Formula, Space group, Case, Method, Remark, Result, experiment
BaSi(100) surface, Cmcm, 9.9 Å slab, DFT (PBEsol), -, density of states within about 0.2 eV of the Fermi energy 0.731 states/eV per atom, -
HgCd₂S₂Se, P3m1, -, DFT (PBE), -, computed energy band gap 0.00 eV, -
TiMoN₂, P-6m2, "point defect Nb_{Ti}, 11.1% Nb-doped", DFT (LDA), -, density of states within about 0.4 eV of the Fermi energy 0.305 states/eV per atom, -
MgPb₃I₈, P2/m, "neutral point defect V_{Pb} (site 2 of 2), 24 atoms/cell", PBE+D3(BJ), -, computed largest energy gap near the Fermi level 2.580 eV; computed gap between the highest occupied and lowest unoccupied levels 0.000 eV, -
zinc-blende AlP, -, -, GFN1-xTB (tight binding), -, polycrystalline longitudinal elastic wave velocity vl 7.166 km s⁻¹; shear sound speed (polycrystalline) 4.050 km s⁻¹; Debye temperature derived from elastic moduli 482.2 K, Debye temperature = 687 K (300 K)
As4S2Se2Br3Cl, Pm, -, HSE06@PBE, -, computed energy band gap 1.87 eV, -
GeSiS₄, I-4, "point defect As_{S}, 1/20 substitution", HSE06@PBE, -, computed gap between the highest occupied and lowest unoccupied levels 1.493 eV; net μ_spin per cell 1 μ_B; largest single-site spin moment (m_max) 0.290 μ_B, -
TiVGeSi₃(100) surface, C2, 8.3 Å slab, DFT (PBE), -, work function 4.28 eV, -
Na2MgSn, P63/mmc, "neutral Na vacancy, under +1.5% of biaxial strain in the (0001) plane, 32-atom cell", DFT (PBEsol), -, computed gap between the highest occupied and lowest unoccupied levels 0.000 eV, -
beta-NiMn, -, -, revPBE, doubtful: it includes the strain energy of another functional's geometry, formation energy per atom -0.09 eV per atom, -
PdZrWS₆, Cm, "point defect Se_{S} (site 3 of 6), 1/18 substitution", PBE+D3(BJ), -, cell parameter a 11.39 Å; length of lattice vector b 3.264 Å; c-axis length 9.794 Å; average bond length at the dopant site (3 nearest neighbors) 2.625 Å; ΔV/V (per-atom volumes) 0.509 %, -
InSbSTe₂, R3m, "freestanding sheet, 1L", r2SCAN+D3(BJ), -, average nearest-neighbor distance 2.846 Å; vertical distance between the top and bottom atoms 6.935 Å; cell parameter a 4.097 Å, -
rock-salt PbSe, -, "neutral point defect Pbᵢ, 32 atoms/cell", optB86b-vdW, -, net μ_spin per cell 0.001 μ_B; largest single-site spin moment (m_max) 0.000 μ_B, -
Al₄TaNb₃O₁₆, Immm, -, DFT (PBE), -, conduction-band effective mass 0.91 mₑ, -
Sn₂Si₄C₅Ge, Cm, -, LAK, doubtful: it includes the strain energy of another functional's geometry, formation energy per atom 0.46 eV per atom, -
InGa₂BP₄, P3m1, "point defect Sn_{In}, 1/4 substitution", PET-OMat-S (machine-learned potential), -, substitutional energy 0.21 eV, -
LiBSe₂(11-20) surface, P3m1, 7.0 Å slab, DFT (LDA), -, EA 3.68 eV, -
scheelite-type ZrSiO₄, -, -, PBE+rVV10L, doubtful: it includes the strain energy of another functional's geometry, formation energy per atom -3.16 eV per atom, "ZrSiO4 (zircon, I41/amd): formation enthalpy = -2033.4 kJ/mol, or -3.5125 eV/atom"
AlGaP₂(001) surface, Pmmn, 21.6 Å slab, DFT (LDA), -, surface energy σ 0.77 J/m², -
GeO₂, P6₃22, -, DFT (PBE), -, density ρ 3.184 g/cm^3; average nearest-neighbor distance 1.752 Å; cell parameter a 5.210 Å; c-axis length 9.286 Å; average distance d_avg from Ge to the 4 nearest atoms 1.759 Å, GeO2 (amorphous): density = 3600 kg/m³
KRbSn₂O₃, R-3m, -, DFT (LDA), doubtful, mean clamped-ion dielectric constant 5.816; direction-averaged n(0) 2.412, -
TiMoTe4, P-6m2, "As substituting for Te (next to 3 Ti), 1 in 16", rev-vdW-DF2, -, cell parameter a 3.618 Å; c-axis length 13.63 Å; average bond length at the dopant site (3 nearest neighbors) 2.528 Å; ΔV/V (per-atom volumes) -1.123 %, -
BeSiP₂(11-20) surface, R3m, 9.0 Å slab, r2SCAN+D3(BJ), -, computed Eg (direct) 0.837 eV, -
WCrSi₄, C2/m, "point defect Co_{Cr}, 1/6 substitution", MACE-MPA-0 (machine-learned potential), -, substitutional energy 1.18 eV, -